Simulation summary

Formula, Space group, System, Theory, Remark, Result
dissociation step *HCOOH → *HCO + *OH on F/Mo(110) with 7.1 F atoms per nm² already on the surface, -, A = 1.12 nm², optB88-vdW//rev-vdW-DF2, "the same calculation in rev-vdW-DF2 missed its lab check on clean surfaces' barriers; the layer rearranges into a higher form than its reference, and a lower one may exist; the barrier may be too high, as the path starts above the reactants' lowest state", activation barrier relative to the adsorbed reactant 0.44 eV; reverse activation energy relative to the separately adsorbed products 1.57 eV
process H2O + Zr(OH)3(OZrF(OH)2) → ZrF(OH)3 + Zr(OH)4 in the aqueous phase, -, "solutes in molecular (undissociated) form, 1 M in pure water, implicit solvation only", ωB97M-V/SMD//B3LYP-D4, checked against only a few measurements, ΔG at 25 °C 5.2 kJ/mol; ΔrE (electronic) 40.0 kJ/mol
cubic boron nitride, -, "Si_{i} center, charge q = 0, n_def = 1×10²⁰ cm⁻³", PBEsol (partly with r2SCAN force constants) + T-matrix and Boltzmann transport, "the same calculation in r2SCAN missed its lab check; from a small supercell, whose images affect the defect strongly", mean defect-induced phonon scattering rate at 3 THz 11 ns⁻¹; mean defect-induced phonon scattering rate at 4 THz 76 ns⁻¹; mean defect-induced phonon scattering rate at 6 THz 340 ns⁻¹; mean defect-induced phonon scattering rate at 8 THz 120 ns⁻¹; mean defect-induced phonon scattering rate at 12 THz 290 ns⁻¹; mean defect-induced phonon scattering rate at 16 THz 230 ns⁻¹
polar dissociation of an isolated GaCl2(OH) molecule to GaCl2⁺ and OH⁻ by electron impact, -, -, PBE0-D3(BJ)//ωB97X-D3(BJ), not checked against measurements, thermodynamic threshold (T = 0 K) 10.66 eV
"aminated monoclinic HfO2(001), with 3.8 bridging NH2 and 3.8 bridging OH per nm², after replacing 2.8 NH2 per nm² by Br", -, cell area 1.05 nm², r2SCAN+rVV10, from a provisional projection; the starting surface has a lower form, "initial-state average ICOHP of the back bonds to O left unbroken, for surface Hf that gains 1 added Br neighbours -5.11 eV; avg. ICOHP (Hf–O back bonds, intact), after modification, surface Hf bound to 1 added Br -5.00 eV"
a Si dangling bond (backed by two Si and one O) near the interface of Al2O3/SiO2 on Si(001), -, "0.5 Å into the Si from interface 4, the lower (001) face of Si against SiO2", DFT-HSE06, one site in one model; shallow levels aren't counted, stable charge state q for EF = EV (Si) 1 e; charge state of lowest formation energy at the Si conduction band minimum 0.00 e
OH-terminated amorphous Ta2O5 (4.7 OH nm⁻²), -, "reaction HfCp2Cl2 → HfC10H10Cl* + Cl* (HfCp2Cl2 = dichlorobis(cyclopentadienyl)hafnium), 1.27 nm² slab cell, gas phase at 10 Pa", transition-state theory on r2SCAN+rVV10, this method missed its lab check on sticking probabilities; one patch of a glass that a learned potential made; the slab has a lower form; with estimated vibrations, log10 of the first-order pre-exponential factor for reaction of the adsorbed species in s⁻¹ at 250 °C 12.0; log10 of the rate constant from the adsorbed state in s⁻¹ at 250 °C 4.8
alpha-Al2O3, R-3c, "C on Al's site next to a vacancy of Al, charge 0, spin 1, about C1 symmetry, nucleus: Al with 6 O at 1.84 to 1.98 Å, 1.87 Å from the atom with the most spin", DFT-HSE06, the ground state is unsure; the isotropic part lacks core polarization, ²⁷Al isotropic hyperfine coupling constant -13.1 MHz; axial hyperfine coupling constant b of ²⁷Al with A∥ = a + 2b 0.57 MHz
Pbcn ZrO2 (111) slab in vacuum (8 cation layers), -, "bare slab, Miller indices for a 5.0 × 5.6 × 5.2 Å cell", one-shot HSE06 on r2SCAN+rVV10 orbitals and geometries, this method missed its lab check; the Pbcn crystal isn't quite a minimum; it may have no barrier to the lower form; only metastable; the k-mesh can miss a band edge, depth of the bulk valence band maximum below the average of the two surface vacuum levels 8.27 eV
cubic zinc-blende GaN with 8.33% of the cations substituted by Sr and 8.33% by Sn, -, "σ = 0, single SQS configuration, Ga40Sr4Sn4N48", r2SCAN+rVV10, -, average AIM (Bader) charge of Ga 1.63 e; average AIM (Bader) charge of Sn 1.99 e; average AIM (Bader) charge of Sr 1.44 e; average AIM (Bader) charge of N -1.65 e
F-terminated Ge(100)-(2×1) (one F per dimer atom), -, "etch step (*Ge)GeF3 + HF(g) → *GeH + GeF4(g) (HF breaking the last Ge-Ge back bond; once the site has reacted with 2 F2), in-plane cell area of 1.28 nm²", HSE06-D3(BJ)//r2SCAN+rVV10, not checked against measurements; may include the relief of strain in an etched pit; the by-product is still bonded, reaction energy from separated reactants to adsorbed products 0.35 eV; E_des of the gaseous product -0.04 eV
rutile niobium(IV) oxide, -, DFT-r2SCAN optimised crystal structure, DFT-PBEsol, the lattice has imaginary phonons at 295 K in one or more functionals, average Fermi velocity 4.78 ×10⁵ m/s
alpha-quartz SiO2, P3221, "interstitial Ir, charge +1, spin 1, about C2 symmetry, nucleus: Si with 4 O at 1.60 to 1.63 Å, 3.4 Å from the atom with the most spin, mean of 2 alike", DFT-HSE06, -, spin density integrated over the atom's Voronoi cell 0.001 electrons; integrated p spin density inside the atomic PAW sphere -0.001 electrons
C (carbon), Fd-3m, under [100] uniaxial tensile stress, DFT-r2SCAN, -, strain energy at 15% tensile strain 384.0 meV/atom; strain energy at 17.5% tensile strain 511.1 meV/atom; strain energy at 20% tensile strain 652.2 meV/atom; strain energy at 22.5% tensile strain 806.0 meV/atom; strain energy at 25% tensile strain 970.7 meV/atom; strain energy at 27.5% tensile strain 1144.9 meV/atom
bare TiN(100), -, "ordered monolayer of the phosphonic acid C8H19O3P (R-PO(OH)2 → RPO3* + H2, R = octyl)", BEEF-vdW on rev-vdW-DF2 geometries, this kind of calculation missed its lab check, "surface density that minimises the energy per adsorbed molecule (3.2, 3.74 and 4.48 compared) 3.20 molecules/nm²"
"amorphous multicomponent oxide with In, Ga and Zn cations in a mole ratio of 3:1:2", -, "O atom (bonded to 2 In and 1 Ga; 3.04 Å from the defect) at an O vacancy holding one H (charge -1; as H on metal; the missing O was bonded to 4 In; nearest metals In at 1.9 Å, In at 2.0 Å, In at 2.3 Å, In at 2.3 Å and Ga at 3.5 Å)", HSE06 on r2SCAN geometries, "such values missed their lab check; a learned potential made the glass; metals trap two of the electrons, and in HSE06 such forms are almost never as stable as charge +1", electric quadrupole coupling constant C_Q of the O-17 nucleus 4.61 MHz